CaZnMn4Se8 in F-43m, #216 / DFT (PBEsol) (remark: not the ground state; doubtful: the cell and its end members may not have kept one structure) / energy of mixing from ZnMn2Se4 and CaMn2Se4 in the Fd-3m structure 24.92 meV/atom